Calculations on an In atom (neighbours O at 2.10, 2.14, 2.14, 2.23, 2.24 and 2.45 Å; nearest metal Ga at 3.09 Å; 2.8 Å from the defect) at interstitial H (charge 0; as H on metal; nearest metals Zn at 1.7 Å, Zn at 1.9 Å, Zn at 2.7 Å, In at 2.8 Å and Zn at 2.8 Å) in amorphous In-Ga-Zn oxide (In:Ga:Zn = 1:3:2) with r2SCAN (remark: a learned potential made the glass; this method's Ga and In couplings were 30 to 70% too small in two measured radicals; the isotropic part lacks core polarization; this form is never the stable one in HSE06) yield an isotropic part of the ¹¹⁵In hyperfine tensor of -19.8 MHz, a ¹¹⁵In hyperfine coupling tensor principal component (smallest in magnitude) of -19.2 MHz, a principal value of A(¹¹⁵In) with the second-largest magnitude of -19.9 MHz and a largest-magnitude eigenvalue of the In-115 hyperfine matrix of -20.3 MHz.
With vdW-DF2, we obtain for CH3 adsorbed on Ru(0001), with a quarter layer of O in hcp hollows (2×2) (coverage 0.99 per nm², intact) a shortest adsorbate–surface C–Ru distance of 2.27 Å.
With r2SCAN on HSE06 geometries, we obtain for interstitial Tc in diamond cubic Si [Fd-3m] (charge 0, spin 1/2, about D2d symmetry, nucleus: Si with 4 Si at 2.35 to 2.39 Å and 1 Tc at 2.74 Å, 2.74 Å from the atom with the most spin, mean of 4 alike) (remark: sensitive to the k-mesh) a site spin magnetisation (Voronoi-cell integration) of 0.002 electrons.
With HSE06-D3(BJ)//r2SCAN+rVV10, we obtain for the reaction Si-H* + SiMe3(NMe2) → Si-NMe2* + SiHMe3 (SiMe3(NMe2) = (dimethylamino)trimethylsilane) on 4H-SiC(0001), with one H on each top Si atom (0.98 nm² cell) (remark: r2SCAN+rVV10 missed its lab check on barriers; on the hexagonally stacked one of this polytype's two terraces) a barrier height measured from the adsorbed state of 3.21 eV and a transition-state energy relative to the separated reactants of 2.65 eV.
Calculations on diffusion of molybdenum-site indium via molybdenum vacancies in cubic molybdenum [Im-3m] (path: the lowest for long-range travel) with PBEsol (remark: this method missed its lab check) yield a diffusion barrier at -1.5% volume change under isotropic (hydrostatic) strain of 1.565 eV, a diffusion barrier at +1.5% volume change under isotropic (hydrostatic) strain of 1.558 eV, a minimum hopping barrier among orientations at ε_biaxial = -2% in the (110) plane of 1.465 eV, a minimum hopping barrier among orientations at ε_biaxial = +2% in the (110) plane of 1.496 eV, a minimum hopping barrier among orientations at ε = -1% under uniaxial stress σ ∥ [100] of 1.545 eV and a minimum hopping barrier among orientations at ε = +1% under uniaxial stress σ ∥ [100] of 1.548 eV.
Calculations on the reaction OH* + benzotriazole → C6H4N3* + H2O on amorphous Al2O3 with 7.2 OH per nm² (1.11 nm² cell) with r2SCAN+rVV10 (remark: not checked against measurements; one patch of a glass that a learned potential made; other bonds change too; the slab has a lower form) yield a final-state energy with products adsorbed, relative to reactants at infinite separation of -1.11 eV, an energy of the separated products relative to the separated reactants of -0.28 eV and a ΔE_des (gaseous product) of 0.83 eV.
Calculations on the Σ75 (7-51)[11-2] symmetric tilt grain boundary in fcc Rh with r2SCAN yield a minimum Rh-Rh distance of 2.47 Å.
Calculations on Y adatom on a free-standing 1H-MoTe2 monolayer with a V_Te2 column vacancy (top and bottom Te of the same column missing) with rev-vdW-DF2 on r2SCAN+rVV10 geometries (remark: the same calculation in r2SCAN+rVV10 missed its lab check) yield a binding strength at the deepest site, measured from the isolated atom (positive if bound) of 4.80 eV, an energy of the transition state for crossing the sheet, with the free atom as zero of -3.89 eV, a ΔE at the most stable site, relative to an adatom on the defect-free sheet of -2.92 eV and an energy change from an adatom on the pristine sheet to the transition state for crossing the sheet of -2.01 eV.